Computed values

a free-standing (100) film of 6 cation layers cut from non-polar orthorhombic (Pbcn) ZrO2, indexed on a 5.0 × 5.6 × 5.2 Å cell, in-plane lattice relaxed, with areas as cut, bare by r²SCAN+rVV10 (remark: this method missed its lab check; the Pbcn crystal isn't quite a minimum; the film left that phase as it relaxed, and what it became depends on the search) => bulk-referenced out-of-plane strain between cation planes 1 and 2 (labeled from the surface, two-face average) -11.8 %, bulk-referenced out-of-plane strain between cation planes 2 and 3 (labeled from the surface, two-face average) 11.8 %, bulk-referenced out-of-plane strain between cation planes 3 and 4 (labeled from the surface, two-face average) -10.1 %
unsupported (010) nanosheet comprising 6 cationic layers of antipolar Pbca-HfO$_2$, indexed on a 10.0 × 5.2 × 5.0 Å cell, at -3% biaxial strain, bare by r²SCAN+rVV10 (remark: this method missed its lab check) => bulk-referenced out-of-plane strain between cation planes 1 and 2 (labeled from the surface, two-face average) 1.8 %, bulk-referenced out-of-plane strain between cation planes 2 and 3 (labeled from the surface, two-face average) 0.5 %
a free-standing (211) film of 5 cation layers cut from antipolar orthorhombic (Pbca) Hf0.5Zr0.5O2, indexed on a 10.0 × 5.2 × 5.1 Å cell, Hf and Zr in alternate planes, with 3 HF taken up on each face per 90 Å² cell by r²SCAN+rVV10 (remark: not checked against measurements; sensitive to the arrangement of H) => (d_1,2 − d$_{bulk}$)/d$_{bulk}$ for cation planes numbered from the face with higher E$_{vac}$ 0.5 %, (d_2,3 − d$_{bulk}$)/d$_{bulk}$ for cation planes numbered from the face with higher E$_{vac}$ 0.1 %, (d_3,4 − d$_{bulk}$)/d$_{bulk}$ for cation planes numbered from the face with higher E$_{vac}$ 0.0 %, (d_4,5 − d$_{bulk}$)/d$_{bulk}$ for cation planes numbered from the face with higher E$_{vac}$ 0.2 %